Within sX-LDA, SbOCl (P4/nmm) (on the lattice of GdOCl) is found to have a computed electronic band gap of 2.1 eV.

lanthanum nickel vanadium oxide (La$_2$NiVO$_6$) (R-3, rhombohedral) was studied in HSEsol (remark: not the ground state), where its max. atomic spin moment m$_s$ equals 1.717 μ_B.

CaTaNbCo$_3$ intermetallic (I4/mmm, tetragonal) was studied in PBEsol, where its total magnetic moment per atom equals 0.2 Bohr magnetons per atom.

Within LDA, GeSSe (P2) is found to have an incompressibility of 36 GPa.

Within r2SCAN, rutile SnO2 (P42/mnm) (+1.5% biaxial strain in the (100) plane) is found to have a computed minimum direct band gap of 1.601 eV. Measurements on SnO2 (P42/mnm) find a band gap of 3.5 eV (n-type electrode).

Within PBEsol+SOC, rubidium erbium vanadium oxide (Rb$_3$ErV$_2$O$_8$) (P-3m1, trigonal) (remark: not the ground state) is found to have a max. atomic spin moment m$_s$ of 2.738 μ_B and a max. abs. orbital moment on a single atom of 3.201 μ_B.

Within MACE-MPA-0 (machine-learned potential), Mg$_4$IrPdIn$_2$ intermetallic (P-6m2, hexagonal) is found to have a stiffness matrix element C44 of 24.07 GPa, a Poisson's ratio (Hill) of 0.340, a polycrystalline longitudinal sound velocity of 4.041 km/s, a transverse sound velocity v$_t$ of the polycrystalline aggregate of 1.988 km/s and a Θ$_D$ (elastic) of 244.5 K.

Within PBEsol, Ga$_3$Al$_2$N$_2$Sb$_3$ (Cm, monoclinic) (at the lattice parameters of Ga$_3$Al$_2$N$_2$As$_3$) is found to have a computed electronic band gap of 0.0 eV.

Within LDA, rubidium potassium zinc phosphide (Rb$_2$K$_2$ZnP$_2$) (R-3m, rhombohedral) is found to have an atomic volume of 33 Å³/atom.

Within evGW@r²SCAN, lithium bismuth oxide (LiBiO$_3$) (R3c, rhombohedral) is found to have a computed minimum direct band gap of 2.282 eV. Measurements on LiBiO3 (Pccn) find an optical gap of 1.63 eV (diffuse reflectance).

BaSrAu$_2$Sn intermetallic (Imm2, orthorhombic) (ordered, space group Imm2, 47% unlike pairs) was studied in N12 (remark: doubtful: it includes the strain energy of another functional's geometry), where its energy relative to the Imm2 ordering with 100% unlike pairs equals -3.568 meV/atom.

SrPdSi2 (Cmcm) was studied in rev-vdW-DF2 (remark: doubtful: it includes the strain energy of another functional's geometry), where its formation energy per atom equals -0.6 eV per atom.

Within HSE06+D3(BJ), Bi2Te3-type In$_2$Te$_3$ (+2.25% [11-20] uniaxial strain) is found to have a computed electronic band gap of 0.0 eV. Measurements on unstrained In2Te3 (α, F-43m) find a band gap of 1.1 eV (298 K).

B2 MnPd was studied in PBEsol+DMFT (remark: not the ground state), where its maximum long-time d-shell magnetic moment in the paramagnetic phase equals 3.930 μ_B and its largest instantaneous d-shell moment m$_{inst}$ equals 4.012 μ_B.

Within OFR2, HfCo4Al5 (P4/mmm) is found to have a density of electronic states g(E) within roughly 0.2 eV on either side of the Fermi level of 0.402 states/eV per atom.

hafnium tin platinum sulfide (HfSnPt$_2$S$_8$) (C2/m, monoclinic) was studied in r2SCAN, where its CBM effective mass equals 0.38 mₑ.